At the DFT-r2SCAN level, Sc5Co (C2/m) (-1% biaxial strain in the (001) plane) shows a longest Co bond length in the first coordination shell of 2.807 angstrom and an out-of-plane strain ε_⊥ for the (001) orientation of 0.849 %.

According to rev-vdW-DF2, WVS2Te2 (P-6m2) (spins ferromagnetic) has a volume per atom of 20.7 Å3/atom.

According to DFT-r2SCAN, vanadium disulfide (VS2) (Fd-3m) has a density ρ of 3.587 g/cc, a nearest-neighbor distance averaged over all atoms of 2.370 angstrom, a lattice constant a of 9.481 angstrom and an average nearest-neighbor distance at the 6-coordinate V site of 2.370 angstrom.

According to non-SCC DFTB+LJ (tight binding), C15H10O2 (P-1) (at 1.5 GPa) (remark: doubtful) has a directionally averaged hole effective mass (harmonic mean) of 9.021 m0.

According to TASK, CISb (Pmmn) has a directionally averaged hole effective mass (harmonic mean) of 1.412 m0.

According to DFT-r2SCAN, WPd2NiGe2 (P-4m2) (at 6 GPa) has a lattice constant a of 3.593 angstrom, a lattice parameter c of 6.710 angstrom, a density ρ of 11.51 g/cc, a nearest-neighbor distance averaged over all atoms of 2.466 angstrom, a minimum first-shell distance around Ni of 2.526 angstrom and a longest Ni bond length in the first coordination shell of 2.541 angstrom.

According to DFT-PBEsol, ordered ZnGa0.5Al0.5 (C2/m) (ε_biax = -1.2% in the (001) plane) has a volume per atom of 15.2 Å3/atom.

At the SevenNet-0 (machine-learned potential) level, CsCuC2 (P4/mmm) shows a K_0 of 24 GPa.